Calculated properties

| Compound | Space group | Functional | Absorption of a small sphere in water (400 to 700 nm) [μm²/μm³] | Absorption of a small sphere in water (700 to 1350 nm) [μm²/μm³] |
|---|---|---|---|---|
| Ba3AuGa | Fmmm | r²SCAN | 31 | 8.2 |